monoclinic ordered Ga0.5Al0.125In0.375As0.5Sb0.5 (Cm, #8) was studied in PBEsol, where its ΔE_mix vs. P2/m GaAlAsSb and P2/m GaInAsSb equals 0.416 meV/atom.